Computed values

## pre-reaction complex of the gas-phase ligand exchange GaF3 + AlH(CH3)2 → GaHF2 + Al(CH3)2F, calculated as a singlet
ωB97M-V//ωB97X-D3(BJ) results
remark: not checked against measurements
enthalpy at 298 K with respect to the infinitely separated reactants: -192.9 kJ mol⁻¹